Q: What does HSE06 give for the β-boron oxide(110) surface (Cmc2_1) (terminated by BO over O, from the bulk band edges)?
A: The IP is 9.23 eV.

Task: estimate the r2SCAN result for the orthorhombic yttrium molybdate(011) surface (Pbcn) (terminated by 2 O (out of 3 O) over Mo (out of MoO), O (out of MoO), O, O, O, O, O (out of 3 O), O, Y2Mo2, 6 O, Y2Mo2, O, 3 O, O, O, O, O, MoO, MoO, O, O, O, O, 3 O and O, from the bulk band edges).
Answer: IP 8.52 eV

Task: estimate the r2SCAN result for the calcium metaniobate(001) surface (C2/m) (terminated by half a layer of Ca over O, from the bulk band edges).
Answer: IP 5.59 eV

Task: estimate the r2SCAN+rVV10 result for the CuGaGeTe4(100) surface (I-4) (terminated by 2 Te over CuGaGe, from the bulk band edges).
Answer: IP 4.56 eV

Q: What does HSE06 give for the Sr2LaTa3O11(100) surface (Immm) (terminated by Sr2LaTa3O11 over Sr2LaTa3O11, from the bulk band edges)?
A: The IP is 6.19 eV.

Q: What does r2SCAN give for the (010) surface of Ta2Ni3S8 (Pbam) (ending in S over Ni and S, from the bulk band edges)?
A: The IP is 5.86 eV.

Q: What does r2SCAN+rVV10 give for the BiScS3(10-2) surface (P2_1/m) (terminated by S (out of ScS) over BiS, Sc (out of ScS) and S, from the bulk band edges)?
A: The IP is 6.11 eV.

Task: estimate the r2SCAN+rVV10 result for the K3GaTe3(011) surface (P2_1/c) (terminated by Te over K and Ga, from the bulk band edges).
Answer: IP 4.87 eV

Task: estimate the r2SCAN+rVV10 result for the stannite Cu2HgSiTe4(101) surface (I-42m) (terminated by half a layer of Hg over Te, from the bulk band edges).
Answer: IP 4.51 eV

Q: What does HSE06 give for the tetragonal silver indium selenide(101) surface (terminated by Se over In, Se and In, from the bulk band edges)?
A: The IP is 6.00 eV.

Task: estimate the r2SCAN+rVV10 result for the thulium nitrate(100) surface (P2_1/c) (terminated by O over O and N, from the bulk band edges) (remark: 4f levels left out).
Answer: IP 8.63 eV

Q: What does r2SCAN+rVV10 give for the ordered CdTe0.875Se0.125(110) surface (F-43m) (terminated by Cd4Te4 over Cd4Te3Se, from the bulk band edges)?
A: The IP is 5.56 eV.

Q: What does HSE06 give for the (101) surface of tetragonal Rb2TeI6 (P4/mnc) (ending in I over RbI, from the bulk band edges)?
A: The IP is 6.07 eV.

Task: estimate the r2SCAN result for the (010) surface of Mg2SnGeN4 (Pmn21) (ending in Mg2N2 over SnGeN, from the bulk band edges).
Answer: IP 5.03 eV

Task: estimate the HSE06 result for the (01-12) surface of Gd2(C3H2O6)3·6H2O (R32) (ending in O (out of HO) over C, H (out of HO) and CHO, from the bulk band edges).
Answer: IP 8.19 eV

Q: What does r2SCAN give for the (0001) surface of K2SrNb6Cl18 (R-3) (ending in half a plane of Sr over KCl3, from the bulk band edges)?
A: The IP is 5.10 eV.